When bis(cyclopentadienyl)nickel adsorbed on a full inhibitor layer of aniline (bound by aniline → C6H6N* + ½ H2; 5.4 per nm²), less one molecule per cell, on bare Cu(111) (1.48 nm² cell, gas at 10 Pa) is calculated with transition-state theory on rev-vdW-DF2//r2SCAN+rVV10 (remark: not checked against measurements; with estimated vibrations), the log10 of the equilibrium site occupancy (fraction of sites) by the intact molecule at 250 °C, neglecting reactions is -8.6.
When the reaction Hf(NMe2)4 → C8H23HfN4* + H* (by C-H scission, with the H going to the surface's N; Hf(NMe2)4 = tetrakis(dimethylamido)hafnium) on bare TaN(100), cubic phase, distorted (10 Pa gas pressure, 1.54 nm² cell) is calculated with transition-state theory on optB88-vdW//r2SCAN+rVV10 (remark: r2SCAN+rVV10 missed its lab check on sticking probabilities; a structure isn't fully relaxed; includes a rearrangement of the surface; its electronic state is in doubt; the ideal slab's distortion is peculiar to this cell; the product can fall back, so it assumes a further step that takes 1 s; with estimated vibrations), the log10 of the site-normalized net reaction rate in s⁻¹ at 150 °C, with competing channels neglected is -15.7, the log10 of the site-normalized net reaction rate in s⁻¹ at 250 °C, with competing channels neglected is -13.1, the log10 of the site-normalized net reaction rate in s⁻¹ at 350 °C, with competing channels neglected is -11.3 and the log10 of the site-normalized net reaction rate in s⁻¹ at 450 °C, with competing channels neglected is -10.1.
We ran transition-state theory on r2SCAN+rVV10 on the reaction [C3H3N2]H* + Hf(NMe2)4 → [C3H3N2]Hf(NMe2)3* + HNMe2 (Hf(NMe2)4 = tetrakis(dimethylamido)hafnium) at a full inhibitor layer of imidazole (bound by imidazole + OH* → C3H3N2* + H2O; 3.3 per nm²) on amorphous HfO₂ surface with an OH density of 6.7 nm⁻² (10 Pa gas pressure, 1.19 nm² cell) (remark: not checked against measurements; one patch of a glass that a learned potential made; with estimated vibrations) and found that its log10 of the site-normalized net reaction rate in s⁻¹ at 150 °C, with competing channels neglected is 4.1, its log10 of the site-normalized net reaction rate in s⁻¹ at 250 °C, with competing channels neglected is 4.0 and its log10 of the site-normalized net reaction rate in s⁻¹ at 350 °C, with competing channels neglected is 3.2.
We ran transition-state theory on rev-vdW-DF2//r2SCAN+rVV10 on the reaction RuO4 → RuO3* + O* on bare (101̄0) face of ruthenium (10 Pa gas pressure, 0.92 nm² cell) (remark: this method missed its lab check on sticking probabilities; a bond of the adsorbed molecule is much longer than in the gas; a higher saddle may lie on the way; its electronic state is in doubt; other bonds change too; r2SCAN+rVV10's magnetism here may be an artefact; the product can fall back, so it assumes a further step that takes 1 s) and found that its log10 of the site-normalized net reaction rate in s⁻¹ at 150 °C, with competing channels neglected is -2.6, its log10 of the site-normalized net reaction rate in s⁻¹ at 250 °C, with competing channels neglected is -2.0, its log10 of the site-normalized net reaction rate in s⁻¹ at 350 °C, with competing channels neglected is -1.7 and its log10 of the site-normalized net reaction rate in s⁻¹ at 450 °C, with competing channels neglected is -1.4.
When the reaction O-H* + Ru(PhEt)(Et-chd) → O-Ru(Et-chd)(PhEt·H)* (Ru(PhEt)(Et-chd) = (1-ethyl-1,4-cyclohexadiene)(ethylbenzene)ruthenium) on α-cristobalite SiO₂(101) with 4.9 Q³ silanols per nm² (1.63 nm² of surface per supercell) is calculated with r2SCAN+rVV10, the dTS(H–C) of the bond formed in the reaction is 1.34 Å, the dTS(Ru–O) of the bond formed in the reaction is 2.34 Å, the dTS(O–H) of the bond cleaved in the reaction is 1.29 Å and the lower limit of the transition-state imaginary frequency is 1157 cm⁻¹.
We ran r2SCAN+rVV10 on the reaction O-H* + Ru(cymene)(chd) → O-Ru(cymene)(chd·H)* (Ru(cymene)(chd) = (1,3-cyclohexadiene)(p-cymene)ruthenium) on wurtzite CoO(0001) with 5.7 bridging OH per nm² (a model of cobalt's native oxide) (1.40 nm² cell) and found that its final-state (FS) bond length of the new H–C bond is 1.10 Å and its final-state (FS) bond length of the new Ru–O bond is 2.12 Å.
We ran rev-vdW-DF2//r2SCAN+rVV10 on the reaction Ru(chd)(CO)3 → Ru(chd)(CO)2* + CO* (Ru(chd)(CO)3 = tricarbonyl(1,3-cyclohexadiene)ruthenium) at a full inhibitor layer of ethanol (bound by EtOH → C2H5O* + ½ H2; 6.7 per nm²), less one molecule per cell, on bare TiN(100) (1.78 nm² cell) (remark: not checked against measurements; an unconfirmed saddle) and found that its ΔETS (vs. separated reactants) is 1.43 eV, its activation barrier from the adsorbed state is 1.98 eV and its inhibitor-induced shift in transition-state energy (inhibited minus uninhibited surface, each at its best site) is 1.89 eV.
We ran transition-state theory on optB88-vdW//r2SCAN+rVV10 on the reaction O-H* + Hf(NMe2)4 → O-Hf(NMe2)3* + HNMe2 (Hf(NMe2)4 = tetrakis(dimethylamido)hafnium) at a full inhibitor layer of (dimethylamino)trimethylsilane (bound by SiMe3(NMe2) + H* → SiC3H9* + C2H7N; 3.3 per nm²), less one molecule per cell, on Si₀.₅Ge₀.₅(100) whose mixed Si-Ge dimers bear OH on Si and H on Ge, on alternating sides of the row (10 Pa gas pressure, 1.22 nm² cell) (remark: not checked against measurements; from a constrained structure, not a true saddle; one random arrangement of the alloy; with estimated vibrations) and found that its log10 of the site-normalized net reaction rate in s⁻¹ at 150 °C, with competing channels neglected is 2.2, its log10 of the site-normalized net reaction rate in s⁻¹ at 250 °C, with competing channels neglected is 0.5 and its log10 of the site-normalized net reaction rate in s⁻¹ at 350 °C, with competing channels neglected is -0.6.